Calculated properties

GaAl2PAs2 in P3m1, Si substituting for As (next to 4 Al), 1 in 8; DFT-PBE (remark: doubtful: the moment doesn't fit the electron count, so bands are partly filled on this k-mesh); total magnetic moment per cell: 0.504 μ_B; largest local spin magnetic moment μ$_{spin}$: 0.064 μ_B
C in C2/m, neutral H interstitial, 36-atom cell; rev-vdW-DF2; total magnetic moment per cell: 1 μ_B; largest local spin magnetic moment μ$_{spin}$: 0.345 μ_B
orthorhombic RbBF$_{4}$ in Cmcm, #63, zinc dopant on a boron site, substitution level 1/6; DFT-r2SCAN; total magnetic moment per cell: 1 μ_B; largest local spin magnetic moment μ$_{spin}$: 0.272 μ_B
orthorhombic Zr$_{3}$GeO$_{8}$ in Cmmm, #65, nitrogen dopant on an oxygen site (site 2 of 3), substitution level 1/16; DFT-r2SCAN; total magnetic moment per cell: 1 μ_B; largest local spin magnetic moment μ$_{spin}$: 0.625 μ_B